{"compound": "a-Al2O3 with an OH site density of 7.2 sites/nm²", "system": "isopropoxodimethylaluminium adsorbed on a full inhibitor layer of aniline (bound by aniline + OH* → C6H6N* + H2O; 4.5 per nm²), 1.11 nm² cell", "method": "r2SCAN+rVV10", "remark": "one patch of a glass that a learned potential made; the slab has a lower form", "nearest-neighbour distance from the molecule's Al to inhibitor H [Å]": 2.89, "elevation of the precursor's Al above the highest non-hydrogen atom of the undisturbed layer [Å]": 2.4, "Bader charge of the adsorbate [e]": 0.00}
{"compound": "clean Ru(0001) surface", "system": "isopropoxodimethylaluminium adsorbed on a full inhibitor layer of butanethiol (bound by BuSH → C4H9S* + ½ H2; 5.7 per nm²), less one molecule per cell,, 1.57 nm² cell", "method": "r2SCAN+rVV10", "nearest-neighbour distance from the molecule's Al to inhibitor H [Å]": 3.18, "elevation of the precursor's Al above the highest non-hydrogen atom of the undisturbed layer [Å]": 1.3, "Bader charge of the adsorbate [e]": 0.01}